Calculated properties

Compound & System & Method & Remark & Shortest bond from adsorbate F to surface Zn [Å] \\
\hline
atomic F adsorbed on fluorinated wurtzite ZnO(0001), with 5.6 bridging F per nm² & adsorbate loading of 0.92 per nm² & r2SCAN+rVV10 & the program warned about an electronic state; a self-trapped state could be lower; the gap nearly closes, so it's sensitive to the cell and method; the slab has an unscreened polarization field & 2.10 \\